Crystal  Symmetry  Case  Method  Result
MgSn2F6  P3m1  -  r2SCAN  high-frequency dielectric constant ε∞ (r2SCAN) 2.90
Na4BaP2  R-3m  gap: HSE06, wavelength: 589, thickness: 500  r2SCAN with independent particles and HSE06's gap, at long wavelengths  static refractive index in the independent-particle approximation 2.64; independent-particle birefringence Δn in the long-wavelength limit 0.124